r²SCAN predicts that cubic Au1 Cu1 In1 Pd1 (F-43m, No. 216) has a colour CIELAB (L*) of 83, a colour CIELAB (a*) of 0.00, a colour CIELAB (b*) of 26 and a colour CIELAB (C*) of 26.